NaLiS in P4/nmm / QSGW with the vertex / Eg (QSGW with vertex corrections): 5.53 eV / smallest direct gap in vertex-corrected quasiparticle self-consistent GW: 5.53 eV
P2H3I4Cl in P1 / DFT-HSE06 / computed minimum direct band gap: 2.66 eV
RbFeC2O6 in R-3m / DFT-HSE06 / computed minimum direct band gap: 2.93 eV / density ρ: 3.34 g/cm³
CoTiSi in Pnma / DFT-r2SCAN / mean atomic volume: 13 Å^3/atom
Re3Ta3SiB2 in P-62m / DFT-r2SCAN / mean atomic volume: 13 Å^3/atom
SrAg2SiS4 in I-42m / DFT-HSE06 / E_form: -1.0 eV/atom
Al8Re4Ca in I4/mmm / DFT-r2SCAN / mean atomic volume: 16 Å^3/atom
Li3Al2(PO4)3 in C2 / DFT-r2SCAN / E_form: -2.7 eV/atom
TaFr2OF5 in Cm / r2SCAN+rVV10 / density ρ: 6.93 g/cm³ / decomposition energy ΔEd (compound minus competing phases): -25 meV/atom
FeMoO7As in R3 / DFT-r2SCAN / density ρ: 3.43 g/cm³ / decomposition energy ΔEd (compound minus competing phases): 27 meV/atom / cohesive energy: 4.98 eV/atom
CoFe5B2 in C2/m / DFT-r2SCAN / net magnetic moment μ: 1.8 μB per atom
NiAgF3 in Cmcm / r2SCAN+U / mean atomic volume: 12 Å^3/atom